Simulation summary

(101) FeCoGe2 surface in P2_1 by DFT-r2SCAN => workfunction 4.8 eV